- gallium zinc oxide (amorphous, 1 Ga per 5 Zn), Zn atom (bonded to 4 O and 1 H; to 4 O without the defect; 2.22 Å from the defect) at interstitial H (charge -1; as H on metal; nearest metals Zn at 1.7 Å, Zn at 1.7 Å, Zn at 2.2 Å, Zn at 2.8 Å and Zn at 3.4 Å): LAK on r2SCAN geometries (remark: such values missed their lab check; a learned potential made the glass; usually not the lowest form at this charge; the sign means little, as η is near 1) zinc-67 quadrupolar coupling C_Q -24.8 MHz
- indium zinc oxide (amorphous, 1 In per 2 Zn), Zn atom (with a share of the trapped electrons; neighbours O at 2.09, 2.10 and 2.12 Å; nearest metal Zn at 2.61 Å; 1.65 Å from the defect) at an O vacancy holding one H (charge -1; as H on metal; the missing O was bonded to 4 Zn; nearest metals Zn at 1.6 Å, Zn at 1.6 Å, Zn at 1.8 Å, Zn at 2.1 Å and Zn at 3.3 Å): r2SCAN meta-GGA (remark: such values missed their lab check; a learned potential made the glass; it may ionize in a larger cell; metals trap two of the electrons, and in HSE06 such forms are almost never as stable as charge +1; the sign means little, as η is near 1) zinc-67 quadrupolar coupling C_Q -9.3 MHz, quadrupolar asymmetry parameter ηQ 0.98
- amorphous indium gallium zinc oxide with an atomic ratio of In:Ga:Zn = 2:1:3, Zn atom (bonded to 4 O at 1.89 to 2.09 Å), non-defective cell, melt-quench realization 7: LAK on r2SCAN geometries (remark: such values missed their lab check; a learned potential made the glass; the sign means little, as η is near 1) zinc-67 quadrupolar coupling C_Q 22.1 MHz
- amorphous In-Zn oxide (In:Zn = 2:1), Zn atom (bonded to 4 O and 1 H; to 4 O without the defect; 2.19 Å from the defect) at interstitial H (charge -1; as H on metal; nearest metals In at 1.8 Å, Zn at 2.2 Å, Zn at 2.5 Å, In at 2.7 Å and In at 3.0 Å): r2SCAN meta-GGA (remark: such values missed their lab check; a learned potential made the glass; usually not the lowest form at this charge; includes a lasting rearrangement of the glass) zinc-67 quadrupolar coupling C_Q -20.3 MHz, quadrupolar asymmetry parameter ηQ 0.38